| Crystal | Case | Functional | Remark | ΔE_sub of Pt relative to the most stable Pt state there [eV] | E(Pt_Cu + V_Cu pair) − E(most stable Pt state there) [eV] |
|---|---|---|---|---|---|
| Pt migration along the Ti-terminated Cu(111)/TiN(111) coincidence interface | 4:3 lattice match, 30° rotation, strains of -2.4% and -2.4% in TiN | RPBE | the same calculation in r2SCAN missed its lab check; an idealized interface | 0.00 | 0.81 |